Within revPBE, magnesium zinc oxide (MgZnO2) (P4/mmm, no. 123) (remark: doubtful: it includes the strain energy of another functional's geometry) is found to have a ΔH_mix relative to ZnO (Fm-3m) and MgO (Fm-3m) of -7.120 meV/atom.